According to r2SCAN-D4//ωB97X-D3(BJ), the gas-phase protolysis NbH3Cp2 + HI → NbH3CpI + CpH (remark: the same calculation in ωB97M-V missed its lab check on transition metals' reaction enthalpies) has a ΔHr(T = 298 K) of 81.8 kJ mol⁻¹.

According to binary-encounter-Bethe (BEB) theory on G0W0 levels//ωB97X-D3(BJ), gaseous Hf(vinyl)4 (name: tetravinylhafnium) (remark: not checked against measurements) has a 70 eV total electron ionisation (EI) cross-section of 26.9 Å², a 100 eV total electron ionisation (EI) cross-section of 25.8 Å², a 200 eV total electron ionisation (EI) cross-section of 20.0 Å², a 500 eV total electron ionisation (EI) cross-section of 11.5 Å² and a 1000 eV total electron ionisation (EI) cross-section of 6.95 Å².